DFT results

DFT (LDA) predicts that trigonal In3BN3Sb in No. 156 has an electronic DOS in a window of about ±0.2 eV centered on the Fermi energy of 0.169 states/eV per atom.

r²SCAN+D3(BJ) predicts that trigonal BiAs2Te3 in No. 164 (+2.4% shear deformation between [1-100] and [0001]) has an energy relative to the unstrained structure of 1.687 meV per atom and a shear stress component of 0.791 GPa.

MS-B86bl gives tetragonal LaMnAl6 in No. 123 (moments aligned ferromagnetically) an electronic DOS in a window of about ±0.4 eV centered on the Fermi energy of 0.391 states/eV per atom, a spin polarisation near the Fermi level of -33.38 % and a highest spin magnetic moment among all atomic sites of 2.776 Bohr magnetons.

optB88-vdW gives monoclinic WInOBr4 in No. 12 (-4.5% (100) biaxial strain) an electronic DOS in a window of about ±0.2 eV centered on the Fermi energy of 0.783 states/eV per atom.

DFT-PBEsol gives orthorhombic MnCo4Ga3 in No. 47 (+1.6% (100) biaxial strain) a V/N of 12 Å³/atom.

DFT-r2SCAN predicts that orthorhombic CsO2Cl in No. 63 has a calculated lowest direct band-gap energy E_dir of 3.180 eV.

rMS-RPBEl predicts that orthorhombic Sb2O2Se in No. 71 (1.5 GPa) has an electronic DOS in a window of about ±0.2 eV centered on the Fermi energy of 0.080 states/eV per atom.

DFT-r2SCAN predicts that rhombohedral ZnInF6 in No. 148 (+2.4% axial strain along [0001] at fixed cross-section) has a mean nearest-neighbour distance of 1.961 Å, a d_min(In–first shell) of 2.077 Å and a maximum first-shell bond length around indium of 2.077 Å.

HISS+SOC gives YFeIrSi2 in I-4m2 (+1% biaxial strain in the (001) plane) an electronic DOS in a window of about ±0.2 eV centered on the Fermi energy of 0.258 states/eV per atom, an energy relative to the unstrained structure of 3.519 meV per atom and an average in-plane normal stress (+ tensile, − compressive) of 3.616 GPa.

rSCAN gives tetragonal CdGa2O4 in No. 111 an average electron effective mass of 0.27 m_0.

PET-OMAD-S (machine-learned potential) predicts that tetragonal BaAl4 in No. 139 (remark: without LO-TO splitting) has a highest optical phonon frequency at Γ of 324 cm-1.

r²SCAN+rVV10 gives hexagonal RhGa2Al6 in No. 189 a calculated VBM–CBM gap of 0.0 eV.

DFT-PBEsol gives orthorhombic LaYAl2O6 in No. 51 (Pmma configuration, 67% heteroatomic pairs) a V/N of 10 Å³/atom.

SevenNet-l3i5+D3(BJ) (machine-learned potential) predicts that chalcopyrite MgGeAs2 has a V/N of 25 Å³/atom.

SOGGA predicts that stannite-type Cu2HgSnTe4 (uniaxial strain ∥ [001]: -1.2%) has an energy relative to the unstrained structure of 0.424 meV per atom and a stress along the uniaxial loading direction (positive for tension) of -0.380 GPa.

optB88-vdW gives tetragonal NbMoAl6 in No. 123 a V/N of 16 Å³/atom.

DFT-PBEsol gives orthorhombic CsSr2BiO5 in No. 71 (in the RbSr2BiO5 lattice) (remark: doubtful) a hole effective mass (harmonic mean over directions) of 2.424 m_0.

DFT-HSE06 gives cubic La3Cu3Bi4 in No. 220 (uniaxial strain ∥ [110]: +1%) a calculated VBM–CBM gap of 0.5 eV.

DFT-r2SCAN gives cubic Fe3Al in No. 225 (remark: doubtful) an orbital part of the moment on the most strongly magnetic element of 0.051 Bohr magnetons.

PET-OMat-S (machine-learned potential) predicts that trigonal BaCaAu2As2 in No. 164 has a frequency of the lowest Γ-point optical mode (negative values denote imaginary frequencies) of 44.93 cm-1.

DFT-PBEsol gives rhombohedral CdSnBr6 in No. 148 a ΔEf of -0.8 eV per atom.

DFT (LDA) gives tetragonal NpPd2Ge2 in No. 139 an electronic DOS in a window of about ±0.2 eV centered on the Fermi energy of 2.349 states/eV per atom, a spin polarisation near the Fermi level of 67.69 % and a highest spin magnetic moment among all atomic sites of 3.492 Bohr magnetons.

DFT-r2SCAN gives tetragonal Au2NiIn in No. 139 (remark: doubtful) a unit-cell edge length a of 4.095 Å and a c of 7.843 Å.

r²SCAN+D3(BJ) gives C8H12O4 in P-1 (at 4 GPa) (remark: doubtful) a hole effective mass (harmonic mean over directions) of 2.031 m_0.